Relaxed structures from a DFT study of these cases:
- a C dangling bond (backed by three C, a C on a Si site of the top layer) with Al in place of the C near the interface of SiO2 on the polar faces of 4H-SiC (model 4)
- a C dangling bond (backed by three C, a C on a Si site of the top layer) near the interface of SiO2 on the polar faces of 4H-SiC (model 4)

They can include metastable forms and reference structures, such as a clean host or a free molecule. Learned potentials proposed many of the starting structures, and made any amorphous part.

A periodic cell (AlC91H7O62Si118, charge -2), relaxed in r2SCAN:
279
Lattice="11.0972 0 0 -0.4268 11.089 0 -0.2095 -0.4619 25.8273" pbc="T T T"
C 8.886 4.12 0.638
C 10.215 9.213 0.55
C 1.648 0.392 0.706
C 9.741 1.122 0.717
C 6.715 1.915 0.681
C 0.764 3.327 0.707
C 7.18 9.96 0.689
C 4.184 10.663 0.733
C 3.771 2.573 0.821
C 5.923 4.714 0.806
C 2.95 5.532 0.776
C -0.041 6.277 0.758
C 8.047 7.031 0.785
C 5.075 7.734 0.823
C 2.186 8.557 0.758
Si 6.319 0.149 1.262
Si 8.453 2.37 1.303
Si 10.596 4.568 1.347
Si 1.683 6.786 1.311
Si 9.772 7.518 1.313
Si 0.809 9.744 1.314
Si 8.923 10.459 1.266
Si 3.353 0.84 1.379
Si 0.353 1.606 1.351
Si 2.483 3.815 1.361
Si 7.629 5.303 1.374
Si 4.648 6.004 1.369
Si 6.774 8.236 1.391
Si 5.447 3.055 1.518
Si 3.844 8.969 1.514
C 6.35 0.13 3.192
C 0.368 1.6 3.233
C 8.475 2.351 3.208
C 10.607 4.556 3.232
C 1.666 6.791 3.219
C 9.771 7.525 3.213
C 0.8 9.726 3.21
C 8.917 10.461 3.179
C 3.359 0.847 3.262
C 5.483 3.059 3.347
C 2.496 3.811 3.252
C 7.629 5.294 3.257
C 4.658 6.017 3.264
C 6.781 8.256 3.267
C 3.815 8.988 3.342
Si 9.751 1.103 3.848
Si 1.647 0.361 3.875
Si 6.785 1.83 3.895
Si 3.764 2.573 3.915
Si 0.788 3.328 3.878
Si 8.907 4.063 3.877
Si 5.93 4.797 3.917
Si 2.932 5.54 3.876
Si -0.048 6.287 3.856
Si 8.068 7.021 3.878
Si 5.087 7.743 3.921
Si 2.081 8.501 3.885
Si 10.189 9.241 3.85
Si 7.205 9.99 3.854
Si 4.232 10.727 3.903
C 9.751 1.103 5.739
C -0.058 6.283 5.743
C 10.183 9.242 5.737
C 7.201 9.982 5.746
C 1.648 0.364 5.755
C 6.777 1.836 5.777
C 3.773 2.578 5.783
C 0.786 3.32 5.757
C 8.905 4.054 5.76
C 5.927 4.797 5.786
C 2.931 5.538 5.756
C 8.055 7.017 5.756
C 5.07 7.753 5.785
C 2.07 8.501 5.762
C 4.224 10.725 5.779
Si 8.054 0.608 6.405
Si 5.065 1.354 6.429
Si 2.066 2.093 6.41
Si 10.18 2.82 6.402
Si 7.203 3.56 6.417
Si 4.209 4.304 6.406
Si 1.218 5.046 6.38
Si 9.332 5.783 6.387
Si 6.346 6.524 6.412
Si 3.355 7.263 6.397
Si 0.361 8.008 6.39
Si 8.474 8.747 6.387
Si 5.5 9.484 6.41
Si 2.507 10.228 6.397
Si 10.605 10.967 6.385
C -0.068 -0.122 8.271
C 8.047 0.606 8.3
C 5.06 1.349 8.32
C 2.069 2.102 8.293
C 10.17 2.82 8.297
C 7.196 3.56 8.311
C 4.205 4.293 8.285
C 1.213 5.041 8.264
C 9.319 5.777 8.277
C 6.33 6.519 8.289
C 3.347 7.263 8.277
C 0.356 8.007 8.279
C 8.465 8.745 8.276
C 5.49 9.481 8.303
C 2.502 10.228 8.284
Si 1.644 0.382 8.905
Si 9.751 1.093 8.943
Si 3.777 2.579 8.948
Si 0.781 3.323 8.927
Si 8.905 4.056 8.939
Si 5.903 4.793 8.923
Si 2.929 5.526 8.895
Si -0.066 6.268 8.89
Si 8.034 7.015 8.894
Si 5.053 7.754 8.925
Si 2.074 8.5 8.898
Si 10.17 9.25 8.896
Si 7.198 9.976 8.941
Si 4.211 10.71 8.949
Si 6.77 1.834 8.953
C 1.654 0.388 10.768
C 9.745 1.09 10.847
C 6.782 1.834 10.842
C 3.786 2.575 10.845
C 0.777 3.337 10.815
C 8.915 4.064 10.841
C 5.908 4.788 10.799
C 2.932 5.52 10.754
C -0.06 6.272 10.761
C 8.031 7.015 10.76
C 5.052 7.761 10.816
C 2.076 8.5 10.772
C 10.179 9.257 10.771
C 7.207 9.976 10.841
C 4.219 10.697 10.844
Si 9.754 7.516 11.329
Si 0.367 1.604 11.413
Si 7.609 5.292 11.424
Si 4.621 6.022 11.396
Si 1.659 6.756 11.359
Si 6.768 8.252 11.431
Si 0.802 9.755 11.37
Si 6.35 0.115 11.485
Si 3.358 0.837 11.474
Si 8.487 2.342 11.497
Si 5.507 3.066 11.49
Si 2.487 3.814 11.455
Si 10.619 4.584 11.5
Si 3.759 8.97 11.489
Si 8.908 10.447 11.515
C 9.745 7.521 13.146
C 1.673 6.756 13.197
C 0.792 9.773 13.21
C 0.371 1.611 13.278
C 2.432 3.855 13.323
C 7.599 5.325 13.305
C 4.605 6.008 13.273
C 6.778 8.247 13.328
C 6.348 0.121 13.396
C 3.346 0.751 13.352
C 8.527 2.353 13.419
C 5.596 3.085 13.369
C 10.599 4.631 13.507
C 3.749 8.917 13.453
C 8.916 10.417 13.542
Si 8.113 7.036 13.823
Si 1.642 0.358 13.876
Si 5.884 4.807 13.897
Si 2.89 5.532 13.87
Si -0.01 6.49 13.937
Si 5.089 7.684 13.926
Si 1.882 8.442 13.944
Si 9.804 1.104 13.996
Si 6.817 1.863 14.009
Al 3.787 2.568 13.999
Si 0.794 3.329 13.964
Si 8.855 4.131 14.022
Si 10.327 9.097 13.953
Si 4.186 10.667 13.971
Si 7.138 9.943 14.061
C 0.354 8.011 15.176
O 8.433 7.003 15.447
O 1.468 0.43 15.533
O 5.7 4.934 15.537
O 2.823 5.537 15.517
O 10.04 1.189 15.644
O 0.819 3.041 15.618
O 5.365 7.522 15.559
O 4.242 10.572 15.623
O 7.001 1.895 15.652
O 8.596 4.364 15.66
O 6.791 9.863 15.707
Si 0.451 1.542 16.164
H 0.349 8.064 16.257
Si 8.456 5.763 16.491
Si 5.626 6.231 16.516
Si 5.459 10.18 16.611
Si 2.914 5.528 17.114
Si 6.739 1.826 17.229
O 7.057 6.055 17.325
O 9.787 5.755 17.41
O 4.328 6.276 17.502
O 6.209 0.351 17.571
O 5.572 2.883 17.586
O 1.462 6.121 17.568
O 0.559 1.476 17.762
O 4.908 9.166 17.787
O 3.206 4.123 17.879
O 8.025 1.973 18.23
Si -0.019 6.223 18.233
Si 4.483 3.445 18.624
O -0.355 7.776 18.593
Si 0.246 0.894 19.222
O 10.502 10.399 19.154
Si 4.591 9.627 19.315
O 3.93 -0.268 19.445
O 3.772 2.289 19.462
O 0.052 5.258 19.56
Si -0.013 8.968 19.626
O 5.384 4.329 19.674
O 10.13 1.793 19.832
Si 8.507 1.968 19.785
O 1.589 9.017 19.765
O 5.951 10.039 20.032
O 1.599 0.957 20.116
Si 3.218 0.98 20.173
O 2.271 6.48 20.244
O 4.04 8.384 20.211
O 7.92 3.382 20.372
Si 2.539 8.035 20.632
O 7.981 0.77 20.763
Si 6.439 3.898 20.837
Si 1.096 5.47 20.757
O 8.247 9.268 20.934
O -0.513 8.514 21.103
Si 7.074 10.356 21.101
O 1.817 4.164 21.399
O 5.809 2.607 21.579
O 3.66 1.089 21.742
O 8.591 6.753 21.725
Si 9.159 8.267 21.803
O 6.553 5.147 21.857
O 0.407 6.191 22.034
O 2.152 8.224 22.211
Si 4.582 2.167 22.511
O 6.569 10.079 22.619
Si 7.499 6.105 22.742
O 3.792 3.515 22.944
Si 2.448 4.376 22.899
Si 1.398 7.035 23.038
O 2.62 5.957 23.3
O 6.639 7.378 23.36
O 9.186 8.574 23.406
Si 6.251 8.944 23.739
O 5.214 1.544 23.872
O 8.244 5.171 23.877
O 4.642 9.036 23.937
O 7.655 2.55 24.04
O 2.972 -0.344 24.135
O 1.003 1.435 24.102
O 10.124 3.249 24.085
O 1.469 3.929 24.075
O -0.016 10.064 24.069
O 0.326 7.473 24.169
Si 10.374 8.688 24.522
Si 8.656 3.728 24.58
Si 1.477 0.007 24.684
Si 0.475 2.845 24.695
Si 6.275 2.276 24.862
Si 3.469 9.627 24.874
O 7.043 9.45 25.057
O 5.744 3.837 25.208
O 2.455 8.328 25.184
H 9.539 0.669 25.444
H 2.779 5.08 25.514
H -0.255 5.798 25.491
H 7.796 6.574 25.522
H 3.625 2.123 25.555
H 4.809 7.274 25.557

A periodic cell (AlC91H7O62Si118), relaxed in r2SCAN:
279
Lattice="11.0972 0 0 -0.4268 11.089 0 -0.2095 -0.4619 25.8273" pbc="T T T"
C 8.883 4.118 0.642
C 10.212 9.212 0.553
C 1.644 0.391 0.708
C 9.737 1.12 0.716
C 6.711 1.914 0.685
C 0.761 3.327 0.709
C 7.175 9.96 0.683
C 4.179 10.663 0.739
C 3.768 2.572 0.828
C 5.92 4.712 0.808
C 2.946 5.531 0.777
C -0.044 6.276 0.759
C 8.045 7.029 0.786
C 5.07 7.733 0.824
C 2.182 8.558 0.762
Si 6.314 0.149 1.254
Si 0.35 1.605 1.343
Si 8.449 2.369 1.295
Si 10.593 4.566 1.34
Si 1.679 6.785 1.303
Si 9.769 7.517 1.306
Si 0.803 9.745 1.308
Si 8.919 10.456 1.256
Si 3.348 0.839 1.375
Si 2.478 3.814 1.355
Si 7.627 5.301 1.37
Si 4.644 6.003 1.361
Si 6.77 8.235 1.38
Si 5.444 3.053 1.514
Si 3.841 8.969 1.512
C 6.35 0.127 3.194
C 0.364 1.597 3.233
C 8.47 2.347 3.21
C 10.603 4.555 3.235
C 1.663 6.788 3.219
C 9.765 7.522 3.215
C 0.796 9.724 3.213
C 8.913 10.46 3.18
C 3.355 0.845 3.265
C 5.477 3.058 3.349
C 2.491 3.811 3.255
C 7.624 5.292 3.261
C 4.656 6.015 3.263
C 6.776 8.254 3.263
C 3.811 8.985 3.346
Si 9.75 1.102 3.838
Si -0.053 6.289 3.845
Si 10.185 9.237 3.846
Si 7.203 9.984 3.844
Si 1.643 0.362 3.866
Si 6.779 1.831 3.885
Si 3.759 2.572 3.912
Si 0.784 3.322 3.87
Si 8.903 4.06 3.871
Si 5.924 4.796 3.911
Si 2.933 5.54 3.865
Si 8.062 7.022 3.87
Si 5.086 7.741 3.912
Si 2.076 8.497 3.881
Si 4.23 10.726 3.894
C 9.752 1.102 5.738
C -0.057 6.282 5.739
C 10.184 9.242 5.739
C 7.201 9.984 5.743
C 1.647 0.366 5.756
C 6.778 1.835 5.776
C 3.776 2.576 5.788
C 0.788 3.318 5.757
C 8.905 4.054 5.759
C 5.924 4.797 5.787
C 2.931 5.54 5.755
C 8.056 7.018 5.758
C 5.075 7.753 5.784
C 2.072 8.501 5.762
C 4.224 10.725 5.778
Si 8.056 0.608 6.401
Si 5.069 1.353 6.421
Si 2.069 2.094 6.403
Si 10.181 2.822 6.394
Si 7.206 3.562 6.409
Si 4.21 4.303 6.4
Si 1.219 5.046 6.376
Si 9.334 5.782 6.382
Si 6.349 6.522 6.406
Si 3.358 7.265 6.39
Si 0.364 8.007 6.382
Si 8.477 8.749 6.378
Si 5.501 9.486 6.403
Si 2.509 10.228 6.391
Si 10.607 10.966 6.379
C -0.059 -0.116 8.273
C 8.055 0.608 8.299
C 5.07 1.349 8.323
C 2.075 2.104 8.297
C 10.18 2.821 8.298
C 7.206 3.562 8.306
C 4.213 4.298 8.287
C 1.22 5.046 8.262
C 9.328 5.78 8.275
C 6.337 6.522 8.289
C 3.357 7.265 8.277
C 0.363 8.009 8.277
C 8.473 8.748 8.272
C 5.5 9.485 8.302
C 2.511 10.23 8.281
Si 1.653 0.377 8.895
Si 9.754 1.095 8.936
Si 6.783 1.839 8.943
Si 3.786 2.582 8.941
Si 0.785 3.334 8.917
Si 8.914 4.06 8.933
Si 5.918 4.794 8.912
Si 2.93 5.533 8.884
Si -0.06 6.272 8.886
Si 8.042 7.017 8.888
Si 5.061 7.76 8.918
Si 2.08 8.502 8.893
Si 10.177 9.252 8.889
Si 7.208 9.978 8.934
Si 4.216 10.706 8.94
C 2.931 5.527 10.749
C 1.656 0.385 10.763
C 9.753 1.09 10.842
C 6.793 1.837 10.838
C 0.775 3.342 10.809
C 8.915 4.067 10.839
C 5.915 4.793 10.793
C -0.058 6.274 10.76
C 8.036 7.019 10.754
C 5.057 7.758 10.811
C 2.079 8.502 10.768
C 10.178 9.257 10.765
C 7.209 9.979 10.837
C 4.22 10.692 10.843
C 3.79 2.577 10.853
Si 9.755 7.518 11.329
Si 0.369 1.606 11.417
Si 2.478 3.829 11.429
Si 7.616 5.302 11.42
Si 4.624 6.024 11.4
Si 1.656 6.766 11.357
Si 6.774 8.252 11.431
Si 0.796 9.749 11.362
Si 6.356 0.115 11.487
Si 3.356 0.823 11.451
Si 8.499 2.344 11.494
Si 5.528 3.074 11.462
Si 10.611 4.59 11.499
Si 3.762 8.961 11.486
Si 8.913 10.446 11.515
C 9.744 7.521 13.144
C 1.671 6.758 13.195
C 0.793 9.775 13.201
C 0.371 1.613 13.275
C 2.421 3.869 13.312
C 7.597 5.324 13.3
C 4.603 6.01 13.27
C 6.779 8.245 13.323
C 6.352 0.12 13.389
C 3.345 0.745 13.354
C 8.528 2.354 13.414
C 5.603 3.085 13.367
C 10.6 4.631 13.508
C 3.746 8.918 13.458
C 8.918 10.417 13.544
Al 3.784 2.578 13.687
Si 8.112 7.035 13.828
Si 1.629 0.355 13.879
Si 5.885 4.818 13.904
Si 2.891 5.546 13.878
Si -0.013 6.495 13.941
Si 5.093 7.684 13.932
Si 1.879 8.445 13.942
Si 10.326 9.097 13.949
Si 9.805 1.104 14.002
Si 6.829 1.852 14.013
Si 0.785 3.325 13.971
Si 8.853 4.132 14.026
Si 4.2 10.661 13.98
Si 7.141 9.936 14.066
C 0.36 8.022 15.172
O 8.436 6.994 15.444
O 1.479 0.433 15.529
O 5.676 4.918 15.535
O 2.818 5.508 15.514
O 10.05 1.202 15.641
O 6.985 1.893 15.647
O 0.861 3.027 15.613
O 5.367 7.507 15.555
O 4.255 10.613 15.625
O 8.587 4.358 15.654
O 6.782 9.85 15.698
Si 0.459 1.539 16.181
H 0.351 8.071 16.254
Si 8.455 5.757 16.498
Si 5.615 6.219 16.524
Si 5.463 10.18 16.624
Si 2.901 5.521 17.124
Si 6.736 1.828 17.237
O 7.05 6.04 17.315
O 9.789 5.743 17.401
O 5.513 2.838 17.544
O 4.313 6.276 17.496
O 6.251 0.339 17.577
O 1.447 6.113 17.554
O 0.57 1.469 17.769
O 4.889 9.167 17.778
O 3.203 4.107 17.86
O 8.011 2.022 18.23
Si -0.027 6.217 18.243
Si 4.471 3.425 18.626
O -0.363 7.771 18.582
O 10.493 10.392 19.145
Si 0.24 0.883 19.233
Si 4.58 9.617 19.319
O 3.93 -0.267 19.442
O 3.747 2.288 19.471
O 5.404 4.305 19.643
O 0.042 5.247 19.56
Si -0.022 8.961 19.623
O 10.122 1.79 19.821
Si 8.502 1.976 19.79
O 1.58 9.012 19.757
O 5.949 10.015 20.023
O 1.59 0.941 20.127
Si 3.209 0.97 20.183
O 2.251 6.473 20.239
O 4.026 8.371 20.203
O 7.927 3.386 20.392
Si 2.524 8.027 20.629
O 7.963 0.767 20.742
Si 6.438 3.894 20.839
Si 1.082 5.46 20.763
O 8.248 9.273 20.936
O 10.577 8.499 21.096
Si 7.067 10.351 21.094
O 1.809 4.157 21.404
O 5.801 2.604 21.574
O 3.657 1.079 21.749
O 8.577 6.749 21.721
Si 9.152 8.261 21.799
O 6.534 5.148 21.855
O 0.392 6.181 22.039
O 2.139 8.219 22.209
Si 4.577 2.164 22.51
O 6.559 10.08 22.613
Si 7.484 6.105 22.738
O 3.79 3.513 22.945
Si 2.447 4.373 22.9
Si 1.389 7.027 23.034
O 2.615 5.955 23.3
O 6.632 7.378 23.366
O 9.184 8.562 23.406
Si 6.248 8.946 23.733
O 5.209 1.543 23.876
O 8.228 5.171 23.88
O 4.64 9.034 23.947
O 7.655 2.546 24.046
O 2.969 -0.343 24.141
O 0.993 1.433 24.107
O 10.123 3.26 24.09
O 1.477 3.927 24.087
O -0.021 10.061 24.073
O 0.329 7.469 24.179
Si 10.372 8.682 24.515
Si 8.651 3.732 24.574
Si 1.472 0.005 24.679
Si 0.473 2.848 24.691
Si 6.272 2.275 24.858
Si 3.466 9.627 24.874
O 7.041 9.456 25.055
O 5.741 3.835 25.216
O 2.454 8.329 25.199
H 9.535 0.669 25.443
H 2.773 5.078 25.514
H -0.256 5.796 25.492
H 7.796 6.566 25.523
H 3.623 2.123 25.561
H 4.8 7.277 25.558

A periodic cell (AlC91H7O62Si118, charge +2), relaxed in r2SCAN:
279
Lattice="11.0972 0 0 -0.4268 11.089 0 -0.2095 -0.4619 25.8273" pbc="T T T"
C 8.883 4.122 0.638
C 10.215 9.213 0.55
C 1.645 0.393 0.704
C 9.738 1.125 0.711
C 6.711 1.919 0.683
C 0.759 3.329 0.707
C 7.178 9.96 0.667
C 4.183 10.668 0.736
C 3.767 2.576 0.823
C 5.921 4.711 0.797
C 2.947 5.534 0.773
C -0.044 6.278 0.755
C 8.046 7.033 0.781
C 5.069 7.736 0.82
C 2.188 8.562 0.752
Si 6.313 0.16 1.249
Si 8.921 10.463 1.249
Si 0.349 1.611 1.337
Si 8.448 2.377 1.289
Si 2.472 3.819 1.348
Si 10.589 4.569 1.334
Si 1.676 6.791 1.296
Si 9.769 7.525 1.302
Si 0.799 9.753 1.304
Si 3.345 0.845 1.369
Si 7.628 5.308 1.365
Si 4.641 6.01 1.358
Si 6.768 8.241 1.374
Si 5.44 3.056 1.51
Si 3.843 8.98 1.51
C 6.354 0.129 3.191
C 0.366 1.598 3.23
C 8.473 2.349 3.208
C 10.604 4.557 3.232
C 1.665 6.791 3.214
C 9.767 7.523 3.212
C 0.799 9.726 3.21
C 8.915 10.462 3.176
C 3.358 0.847 3.262
C 5.478 3.059 3.346
C 2.492 3.812 3.252
C 7.625 5.294 3.257
C 4.658 6.017 3.26
C 6.779 8.257 3.259
C 3.813 8.988 3.344
Si 9.754 1.102 3.837
Si -0.049 6.288 3.844
Si 10.188 9.236 3.844
Si 7.208 9.984 3.844
Si 1.647 0.362 3.865
Si 6.785 1.831 3.883
Si 3.763 2.572 3.911
Si 0.787 3.322 3.868
Si 8.908 4.058 3.869
Si 5.928 4.794 3.91
Si 2.937 5.538 3.863
Si 8.066 7.021 3.868
Si 5.092 7.74 3.911
Si 2.081 8.496 3.881
Si 4.235 10.727 3.894
C 9.752 1.105 5.739
C -0.057 6.285 5.738
C 10.185 9.245 5.737
C 7.202 9.987 5.744
C 1.648 0.368 5.755
C 6.779 1.838 5.775
C 3.776 2.579 5.787
C 0.788 3.321 5.757
C 8.905 4.058 5.758
C 5.925 4.8 5.786
C 2.932 5.543 5.752
C 8.057 7.021 5.757
C 5.076 7.756 5.783
C 2.074 8.504 5.762
C 4.226 10.728 5.777
Si 8.059 0.609 6.403
Si 5.072 1.354 6.423
Si 2.072 2.095 6.405
Si 10.183 2.823 6.396
Si 7.209 3.562 6.411
Si 4.212 4.304 6.402
Si 1.222 5.047 6.377
Si 9.337 5.783 6.383
Si 6.352 6.523 6.408
Si 3.362 7.266 6.392
Si 0.367 8.008 6.384
Si 8.48 8.749 6.38
Si 5.505 9.487 6.406
Si 2.512 10.229 6.393
Si 10.61 10.967 6.38
C -0.059 -0.112 8.274
C 8.054 0.612 8.301
C 5.07 1.353 8.325
C 2.075 2.108 8.297
C 10.18 2.824 8.299
C 7.207 3.566 8.308
C 4.213 4.302 8.288
C 1.22 5.05 8.263
C 9.328 5.784 8.275
C 6.336 6.526 8.29
C 3.358 7.269 8.278
C 0.363 8.013 8.277
C 8.473 8.752 8.273
C 5.5 9.489 8.304
C 2.512 10.234 8.283
Si 1.652 0.383 8.899
Si 9.752 1.1 8.941
Si 6.781 1.845 8.95
Si 3.784 2.587 8.945
Si 0.784 3.34 8.922
Si 8.912 4.066 8.939
Si 5.916 4.799 8.917
Si 2.928 5.538 8.889
Si -0.062 6.277 8.89
Si 8.041 7.023 8.892
Si 5.059 7.766 8.924
Si 2.079 8.508 8.897
Si 10.176 9.257 8.894
Si 7.206 9.983 8.941
Si 4.214 10.711 8.946
C 1.658 0.388 10.767
C 9.752 1.091 10.845
C 6.794 1.839 10.843
C 0.775 3.345 10.813
C 8.917 4.07 10.842
C 5.916 4.795 10.796
C 2.933 5.529 10.753
C -0.056 6.275 10.764
C 8.037 7.022 10.757
C 5.059 7.762 10.815
C 2.081 8.504 10.772
C 10.179 9.26 10.768
C 7.21 9.982 10.841
C 4.221 10.694 10.848
C 3.792 2.579 10.855
Si 9.753 7.524 11.337
Si 0.366 1.611 11.426
Si 2.477 3.834 11.441
Si 7.613 5.308 11.429
Si 4.622 6.03 11.411
Si 1.654 6.772 11.366
Si 6.773 8.258 11.443
Si 0.794 9.755 11.37
Si 6.354 0.121 11.499
Si 3.354 0.83 11.463
Si 8.497 2.349 11.505
Si 5.524 3.079 11.475
Si 10.609 4.596 11.512
Si 3.76 8.967 11.499
Si 8.91 10.451 11.528
C 9.747 7.522 13.149
C 1.674 6.757 13.2
C 0.795 9.775 13.206
C 0.371 1.613 13.279
C 2.422 3.871 13.318
C 7.599 5.326 13.304
C 4.604 6.013 13.276
C 6.782 8.246 13.328
C 6.354 0.122 13.394
C 3.347 0.749 13.362
C 8.529 2.356 13.418
C 5.603 3.087 13.374
C 10.602 4.635 13.513
C 3.747 8.921 13.463
C 8.919 10.418 13.547
Al 3.789 2.578 13.721
Si 8.118 7.032 13.845
Si 1.633 0.353 13.895
Si 5.891 4.818 13.923
Si 2.898 5.545 13.9
Si 9.809 1.102 14.018
Si 6.834 1.849 14.034
Si 0.79 3.32 13.989
Si 8.856 4.129 14.044
Si -0.006 6.494 13.959
Si 5.101 7.683 13.951
Si 1.887 8.443 13.957
Si 10.336 9.091 13.964
Si 4.208 10.662 13.999
Si 7.144 9.933 14.085
C 0.37 8.019 15.182
O 1.476 0.431 15.537
O 5.675 4.921 15.544
O 2.819 5.509 15.526
O 8.447 6.99 15.452
O 10.053 1.203 15.649
O 0.865 3.021 15.622
O 5.376 7.504 15.563
O 4.261 10.614 15.636
O 6.992 1.893 15.657
O 8.583 4.358 15.66
O 6.782 9.847 15.705
Si 0.46 1.536 16.206
H 0.361 8.066 16.264
Si 8.46 5.755 16.517
Si 5.616 6.219 16.546
Si 5.467 10.18 16.646
Si 2.899 5.521 17.145
Si 6.739 1.832 17.254
O 7.053 6.04 17.324
O 9.799 5.734 17.399
O 5.507 2.835 17.538
O 4.311 6.28 17.506
O 6.263 0.339 17.585
O 1.445 6.115 17.557
O 0.573 1.466 17.785
O 4.89 9.162 17.785
O 3.204 4.103 17.863
O 8.015 2.036 18.236
Si -0.026 6.215 18.258
Si 4.47 3.417 18.633
O -0.368 7.768 18.584
O 10.491 10.389 19.151
Si 0.239 0.878 19.253
Si 4.579 9.608 19.331
O 3.931 -0.275 19.446
O 3.746 2.279 19.474
O 5.407 4.298 19.643
O 0.04 5.237 19.566
Si -0.022 8.958 19.627
O 10.124 1.792 19.832
Si 8.506 1.983 19.8
O 1.581 9.004 19.757
O 5.951 10.008 20.025
O 1.59 0.933 20.141
Si 3.209 0.96 20.189
O 2.246 6.465 20.246
O 4.027 8.36 20.21
O 7.932 3.393 20.403
Si 2.523 8.02 20.631
O 7.959 0.772 20.743
Si 6.439 3.893 20.843
Si 1.08 5.448 20.77
O 8.254 9.281 20.941
O 10.581 8.49 21.101
Si 7.07 10.356 21.091
O 1.812 4.149 21.412
O 5.806 2.601 21.579
O 8.569 6.75 21.716
O 3.658 1.072 21.755
Si 9.151 8.258 21.794
O 6.524 5.146 21.863
O 0.388 6.167 22.048
O 2.136 8.214 22.213
Si 4.577 2.16 22.506
O 6.559 10.085 22.613
Si 7.478 6.107 22.732
Si 2.457 4.372 22.901
O 3.799 3.509 22.956
Si 1.388 7.018 23.029
O 2.618 5.953 23.309
O 6.633 7.378 23.378
O 9.181 8.553 23.408
Si 6.251 8.946 23.722
O 5.206 1.538 23.88
O 8.223 5.179 23.885
O 7.659 2.547 24.048
O 4.645 9.03 23.956
O 2.97 -0.337 24.14
O 0.981 1.432 24.106
O 10.126 3.274 24.089
O 1.495 3.925 24.1
O -0.02 10.057 24.073
O 0.338 7.463 24.188
Si 10.376 8.673 24.5
Si 8.652 3.741 24.56
Si 1.469 0.006 24.665
Si 0.475 2.853 24.679
Si 6.272 2.275 24.845
Si 3.469 9.633 24.863
O 7.04 9.469 25.054
O 5.745 3.839 25.217
O 2.452 8.337 25.205
H 9.536 0.673 25.438
H 2.772 5.082 25.509
H -0.255 5.799 25.487
H 7.8 6.567 25.517
H 3.624 2.126 25.556
H 4.801 7.281 25.554
